Calculated properties

* perovskite SrTiO3:Na,Nb (2 Na_Sr + 2 Nb_Ti per 8 f.u.), one quasi-random cell, stress-free, space group P1, pseudocubic axes a ≤ b ≤ c: PBEsol (remark: the same calculation in PBEsol on the r2SCAN+rVV10 structure missed its lab check; functionals give different space groups) ε_∞,aa 6.02, ε_∞ (E ∥ b) 5.81, optical dielectric constant along the c axis 5.98
* rock-salt CaO with 1 Be for Ca in 16 formula units, stress-free, space group R3m, pseudocubic axes a ≤ b ≤ c: PBEsol on r2SCAN+rVV10 geometries (remark: this method missed its lab check) ε_∞,aa 3.78, ε_∞ (E ∥ b) 3.78, optical dielectric constant along the c axis 3.78
* perovskite SrZrO3 with 1 Y and 1 Nb both substituting for Zr per 8 formula units, lowest arrangement found, stress-free, space group P-1, pseudocubic axes a ≤ b ≤ c: PBEsol on r2SCAN+rVV10 geometries (remark: this method missed its lab check) ε_∞,aa 4.67, ε_∞ (E ∥ b) 4.69, optical dielectric constant along the c axis 4.69
* rutile TiO2 with 4 Sb for Ti and 1 Ti vacancy in 12 formula units, lowest arrangement found, stress-free, space group Pmm2, the ideal rutile cell's axes a ≤ b: PBEsol (remark: the same calculation in PBEsol on the r2SCAN+rVV10 structure missed its lab check; the rutile cell can't hold a distortion that may lower it; its symmetry isn't settled) ε_∞,aa 5.70, ε_∞ (E ∥ b) 5.70, optical dielectric constant along the c axis 6.43
* (111)-oriented rock-salt MgO/ZnO superlattice, 1 and 1 cation planes in turn, stress-free, space group R-3m, pseudocubic axes a ≤ b ≤ c: PBEsol on r2SCAN+rVV10 geometries (remark: this method missed its lab check) ε_∞,aa 4.01, ε_∞ (E ∥ b) 4.01, optical dielectric constant along the c axis 4.01
* perovskite BaZrO3 with 2 Y substituting for Ba and 1 Ba vacancy per 8 formula units, lowest arrangement found, stress-free, space group Pmm2, pseudocubic axes a ≤ b ≤ c: LDA (remark: the same calculation in PBEsol on the r2SCAN+rVV10 structure missed its lab check) ε_∞,aa 4.77, ε_∞ (E ∥ b) 4.87, optical dielectric constant along the c axis 4.86
* rutile TiO2 codoped with 1 Bi_Ti and 1 Ta_Ti per 16 f.u., lowest arrangement found, stress-free, space group P1, the ideal rutile cell's axes a ≤ b: PBEsol (remark: the same calculation in PBEsol on the r2SCAN+rVV10 structure missed its lab check; the rutile cell can't hold a distortion that may lower it) ε_∞,aa 7.17, ε_∞ (E ∥ b) 7.18, optical dielectric constant along the c axis 8.47
* (001)-oriented BaTiO3/CaTiO3 perovskite superlattice, 1 and 1 cation planes in turn, stress-free, space group Pmm2, pseudocubic axes a ≤ b: PBEsol (remark: the same calculation in PBEsol on the r2SCAN+rVV10 structure missed its lab check; its symmetry isn't settled) ε_∞,aa 6.03, ε_∞ (E ∥ b) 5.33, optical dielectric constant along the c axis 6.01
* TiO2/ZrO2 superlattice (rutile phase, (100) stacking), 7 and 1 cation planes in turn, stress-free, space group P2, the ideal rutile cell's axes: PBEsol on r2SCAN+rVV10 geometries (remark: this method missed its lab check; the rutile cell can't hold a distortion that may lower it) ε_∞,aa 7.12, ε_∞ (E ∥ b) 7.16, optical dielectric constant along the c axis 8.37
* Ruddlesden-Popper Sr4Ti3O10 with 1 Sr replaced by Ca per 2 formula units, stress-free, space group P1, the ideal Ruddlesden-Popper cell's axes a ≤ b: LDA (remark: the same calculation in PBEsol on the r2SCAN+rVV10 structure missed its lab check) ε_∞,aa 5.74, ε_∞ (E ∥ b) 5.75, optical dielectric constant along the c axis 5.53
* rock-salt MgO with 8 Be for Mg in 16 formula units, lowest arrangement found, stress-free, space group I41/a, pseudocubic axes a ≤ b ≤ c: PBEsol (remark: the same calculation in PBEsol on the r2SCAN+rVV10 structure missed its lab check; the rock-salt cell is probably only metastable; the rock-salt cell is far from its ideal form) ε_∞,aa 3.01, ε_∞ (E ∥ b) 3.00, optical dielectric constant along the c axis 3.00
* anatase TiO2:Nd,Ta (1 Nd and 1 Ta at Ti sites, 16-formula-unit cell), lowest arrangement found, stress-free, space group P1, the ideal anatase cell's axes a ≤ b: PBEsol on r2SCAN+rVV10 geometries (remark: this method missed its lab check) ε_∞,aa 6.33, ε_∞ (E ∥ b) 6.35, optical dielectric constant along the c axis 5.78